formula; symmetry; case; functional; remark; result
Nb3S5; P1; Ti substituting for Nb (site 3 of 6), 1 in 12; r2SCAN; -; "lattice parameter a 5.835 Å; unit-cell parameter b 7.147 Å; c 7.917 Å; average bond length at the dopant site (6 nearest neighbors) 2.467 Å; lattice volume change on a per-atom basis 0.045 %"
Al8Ge; I4/mmm; -; r2SCAN; -; "lattice parameter a 8.584 Å; c 3.923 Å"
VWRhPt; Pmmm; Fe substituting for W, 1 in 8; r2SCAN; doubtful; "lattice parameter a 3.807 Å; unit-cell parameter b 3.847 Å; c 3.886 Å; average bond length at the dopant site (12 nearest neighbors) 2.715 Å; lattice volume change on a per-atom basis -0.435 %"
Nb6VPd; I4/mmm, #139; W(V) defect, 1/4 substitution; r2SCAN; -; "lattice parameter a 4.605 Å; c 12.94 Å; average bond length at the dopant site (14 nearest neighbors) 2.990 Å; lattice volume change on a per-atom basis 0.412 %"